First-principles data

* Ca2NiWO6 (No. 14): r2SCAN+U and HSE06 strongest IR peak position 587 cm-1, IR intensity of the most intense mode 1255 km/mol, total infrared intensity 10420 km/mol, wavenumber of the highest-lying longitudinal polar phonon 772 cm-1
* PaCl5 (C2/c): r2SCAN+rVV10 and r2SCAN strongest IR peak position 346 cm-1, IR intensity of the most intense mode 312 km/mol, total infrared intensity 1122 km/mol, wavenumber of the highest-lying longitudinal polar phonon 383 cm-1
* Cd2P2Se6 (R-3): r2SCAN+rVV10 and r2SCAN strongest IR peak position 430 cm-1, IR intensity of the most intense mode 1202 km/mol, total infrared intensity 1906 km/mol, wavenumber of the highest-lying longitudinal polar phonon 448 cm-1
* Cs3MnBr5 (I4/mcm): r2SCAN+U+rVV10 and HSE06 strongest IR peak position 228 cm-1, IR intensity of the most intense mode 184 km/mol, total infrared intensity 538 km/mol, wavenumber of the highest-lying longitudinal polar phonon 251 cm-1
* gallium monoxide (No. 71): DFT (r2SCAN) strongest IR peak position 211 cm-1, IR intensity of the most intense mode 570 km/mol, total infrared intensity 1363 km/mol, wavenumber of the highest-lying longitudinal polar phonon 616 cm-1
* Ca2InGaO5 (No. 36): DFT (r2SCAN) strongest IR peak position 358 cm-1, IR intensity of the most intense mode 857 km/mol, total infrared intensity 5753 km/mol, wavenumber of the highest-lying longitudinal polar phonon 733 cm-1
* ScNbSi2O8 (No. 119): DFT (r2SCAN) strongest IR peak position 859 cm-1, IR intensity of the most intense mode 5642 km/mol, total infrared intensity 14156 km/mol, wavenumber of the highest-lying longitudinal polar phonon 1115 cm-1
* Ba2Sr2CaTi5O15 (No. 6): DFT (r2SCAN) strongest IR peak position 75 cm-1, IR intensity of the most intense mode 11920 km/mol, total infrared intensity 45876 km/mol, wavenumber of the highest-lying longitudinal polar phonon 825 cm-1
* KFe2S3 (No. 63): r2SCAN and HSE06 strongest IR peak position 326 cm-1, IR intensity of the most intense mode 501 km/mol, total infrared intensity 989 km/mol, wavenumber of the highest-lying longitudinal polar phonon 418 cm-1
* Ba2Sr(PO4)2 (No. 166): DFT (r2SCAN) strongest IR peak position 986 cm-1, IR intensity of the most intense mode 3455 km/mol, total infrared intensity 8274 km/mol, wavenumber of the highest-lying longitudinal polar phonon 1155 cm-1
* La2BiCuS5 (No. 62): DFT (r2SCAN) strongest IR peak position 164 cm-1, IR intensity of the most intense mode 1081 km/mol, total infrared intensity 5297 km/mol, wavenumber of the highest-lying longitudinal polar phonon 318 cm-1
* barium monoaluminate (No. 40): DFT (r2SCAN) strongest IR peak position 824 cm-1, IR intensity of the most intense mode 653 km/mol, total infrared intensity 4257 km/mol, wavenumber of the highest-lying longitudinal polar phonon 958 cm-1
* C5H9N2O8Y (No. 20): r2SCAN+rVV10 and r2SCAN strongest IR peak position 3463 cm-1, IR intensity of the most intense mode 1611 km/mol, total infrared intensity 14652 km/mol, wavenumber of the highest-lying longitudinal polar phonon 3481 cm-1
* yttrium scandate (No. 185): DFT (r2SCAN) strongest IR peak position 306 cm-1, IR intensity of the most intense mode 1239 km/mol, total infrared intensity 4813 km/mol, wavenumber of the highest-lying longitudinal polar phonon 714 cm-1
* NiCo3O8 (No. 166): r2SCAN+U+rVV10 and HSE06 strongest IR peak position 606 cm-1, IR intensity of the most intense mode 7731 km/mol, total infrared intensity 8407 km/mol, wavenumber of the highest-lying longitudinal polar phonon 726 cm-1
* La2Se2S (No. 36): r2SCAN+rVV10 and r2SCAN strongest IR peak position 156 cm-1, IR intensity of the most intense mode 371 km/mol, total infrared intensity 1980 km/mol, wavenumber of the highest-lying longitudinal polar phonon 310 cm-1